Calculated properties

Formula & Symmetry & System & Functional & Remark & Result \\
\hline
Li4CuBr5 & R3m & Te substituting for Br (site 3 of 5), 1 in 15 & DFT-r2SCAN & - & substitution energy E$_{sub}$ 1.40 eV \\
GaAl5As6 & Pmm2 & neutral Ga-on-Al antisite (site 3 of 3), 24-atom cell & DFT-PBEsol & - & average nearest-neighbor outward relaxation at the defect site -0.002 Å; maximum host-atom displacement 0.005 Å \\
La2PdAgGe2 & P-6m2 & neutral La vacancy, 24-atom cell & optB88-vdW & - & density of electronic states g(E) within roughly 0.4 eV on either side of the Fermi level 0.758 states/eV per atom \\
VSnSe$_4$ & C2/m & - & EV93 & - & magnetic moment 0.17 Bohr magnetons per atom \\
RhNiCuZn & F$\bar{4}$3m & - & DFT-PBEsol & - & formation energy -0.09 eV atom⁻¹ \\
Pd6AuSb2 & C2/m & (010) surface, 6.2 Å film & rev-vdW-DF2 & doubtful: it includes the strain energy of another functional's geometry & E$_{surf}$ 1.22 J m-2 \\
MoCoNi$_2$ & I4/mmm & - & DFT-HSE06 & - & density of electronic states g(E) within roughly 0.2 eV on either side of the Fermi level 0.527 states/eV per atom; average v$_F$ 4.327 10⁵ m/s \\
Mn$_7$CdO$_{12}$ & Im$\bar{3}$ & neutral Mn monovacancy (VMn) (4-fold site), 40-atom simulation cell, with respect to the elemental phases & DFT-PBEsol & - & formation energy 2.74 eV \\
Ba$_2$SnGe & Amm2 & - & DFT-PBEsol & - & volume per atom 34.9 Å^3/atom \\
Sn$_2$GeSi$_9$ & P1 & neutral Ge antisite on the Si site (GeSi) (site 6 of 9), 24-atom simulation cell, with respect to the elemental phases & SevenNet-0 (machine-learned potential) & - & formation energy -0.05 eV \\
(10$\bar{1}$0)-oriented PdPtGe surface & P6$_3$mc & 14.2 Å thick film & DFT-HSE06 & - & work function φ 4.68 eV \\
La$_3$Pt$_9$AlB$_2$ & P$\bar{3}$m1 & - & HSE12 & - & density of electronic states g(E) within roughly 0.4 eV on either side of the Fermi level 0.211 states/eV per atom \\